Calculated properties

With optB88-vdW//rev-vdW-DF2, we obtain for AlHF2/Al3Ta(110) (Al-terminated) (remark: the same calculation in rev-vdW-DF2 missed its lab check on binding energies) a harmonic Gibbs free energy of adsorption at 10 Pa and 200 °C of -0.78 eV, a harmonic Gibbs free energy of adsorption at 10 Pa and 300 °C of -0.52 eV and a harmonic Gibbs free energy of adsorption at 10 Pa and 400 °C of -0.26 eV.
Calculations on W(CH3)6 adsorbed on Si-terminated tetragonal WSi2(112) with optB88-vdW//rev-vdW-DF2 (remark: the same calculation in rev-vdW-DF2 missed its lab check on binding energies) yield a harmonic Gibbs free energy of adsorption at 10 Pa and 200 °C of 0.53 eV, a harmonic Gibbs free energy of adsorption at 10 Pa and 300 °C of 0.78 eV and a harmonic Gibbs free energy of adsorption at 10 Pa and 400 °C of 1.03 eV.
With optB88-vdW//rev-vdW-DF2, we obtain for NiI2 on the Ni/Si-terminated (111) surface of NiSi (remark: the same calculation in rev-vdW-DF2 missed its lab check on binding energies; some starts fell apart, so it may be short-lived) a harmonic Gibbs free energy of adsorption at 10 Pa and 200 °C of -2.84 eV, a harmonic Gibbs free energy of adsorption at 10 Pa and 300 °C of -2.57 eV and a harmonic Gibbs free energy of adsorption at 10 Pa and 400 °C of -2.30 eV.
Calculations on SiH3Br/Mo(111) with rev-vdW-DF2 (remark: this method missed its lab check on binding energies) yield a harmonic Gibbs free energy of adsorption at 10 Pa and 200 °C of -0.94 eV, a harmonic Gibbs free energy of adsorption at 10 Pa and 300 °C of -0.70 eV and a harmonic Gibbs free energy of adsorption at 10 Pa and 400 °C of -0.47 eV.
With rev-vdW-DF2, we obtain for HfCl3 adsorbed on Hf/N-terminated HfN(100) (remark: this method missed its lab check on binding energies) a harmonic Gibbs free energy of adsorption at 10 Pa and 200 °C of -2.60 eV, a harmonic Gibbs free energy of adsorption at 10 Pa and 300 °C of -2.31 eV and a harmonic Gibbs free energy of adsorption at 10 Pa and 400 °C of -2.02 eV.
With optB88-vdW//rev-vdW-DF2, we obtain for SiCl3CH2CHCH2 on the Co/Si-terminated (100) surface of CoSi (remark: the same calculation in rev-vdW-DF2 missed its lab check on binding energies; an adsorbed state has a lower form, perhaps behind a barrier) a harmonic Gibbs free energy of adsorption at 10 Pa and 200 °C of -0.13 eV, a harmonic Gibbs free energy of adsorption at 10 Pa and 300 °C of 0.17 eV and a harmonic Gibbs free energy of adsorption at 10 Pa and 400 °C of 0.47 eV.
With RPBE//rev-vdW-DF2, we obtain for SiH3I adsorbed on Si/Ti-terminated C54-TiSi2(131) (axes a < b < c) (remark: the same calculation in rev-vdW-DF2 missed its lab check on binding energies; some starts fell apart, so it may be short-lived) a harmonic Gibbs free energy of adsorption at 10 Pa and 200 °C of 0.45 eV, a harmonic Gibbs free energy of adsorption at 10 Pa and 300 °C of 0.70 eV and a harmonic Gibbs free energy of adsorption at 10 Pa and 400 °C of 0.95 eV.
Calculations on cyclo[C(CH2)CHCHCHCH] adsorbed on Ru(0001) with RPBE//rev-vdW-DF2 (remark: the same calculation in rev-vdW-DF2 missed its lab check on binding energies) yield a harmonic Gibbs free energy of adsorption at 10 Pa and 200 °C of -0.66 eV, a harmonic Gibbs free energy of adsorption at 10 Pa and 300 °C of -0.38 eV and a harmonic Gibbs free energy of adsorption at 10 Pa and 400 °C of -0.09 eV.